crystal & symmetry & functional & result \\
\hline
tetragonal CuIn$_2$LiSe$_4$ & #82 & r2SCAN+rVV10 & mass density 5.13 g/cc; decomposition energy (negative if stable) 5 meV atom⁻¹; energy of cohesion 3.51 eV per atom \\
tetragonal Ag$_3$Cs$_2$InSe$_4$ & #134 & r2SCAN+rVV10 & mass density 6.02 g/cc; decomposition energy (negative if stable) 13 meV atom⁻¹; energy of cohesion 3.22 eV per atom \\
hexagonal BrClGd & #186 & r2SCAN+rVV10 & mass density 5.41 g/cc; decomposition energy (negative if stable) -4 meV atom⁻¹; energy of cohesion 4.56 eV per atom \\
orthorhombic IrLa$_3$Si & #26 & PBE & mass density 7.78 g/cc; decomposition energy (negative if stable) 52 meV atom⁻¹; energy of cohesion 5.53 eV per atom; N(E$_F$) 0.81 per eV per atom \\
tetragonal Ga$_2$Mn$_4$Pt$_5$ & #99 & r2SCAN & mass density 12.96 g/cc; decomposition energy (negative if stable) 80 meV atom⁻¹; energy of cohesion 4.92 eV per atom; N(E$_F$) 0.23 per eV per atom \\
orthorhombic Cd$_2$Rb$_5$Tl$_{11}$ & #38 & r2SCAN & mass density 7.28 g/cc; decomposition energy (negative if stable) -18 meV atom⁻¹; energy of cohesion 1.76 eV per atom; N(E$_F$) 0.25 per eV per atom \\
orthorhombic B$_2$CsO$_6$Ta & #31 & PBE & mass density 4.76 g/cc; energy of cohesion 6.60 eV per atom \\
K4Cu4Fe3S8 & I222 & r2SCAN & mass density 3.59 g/cc; decomposition energy (negative if stable) -2 meV atom⁻¹; energy of cohesion 3.85 eV per atom \\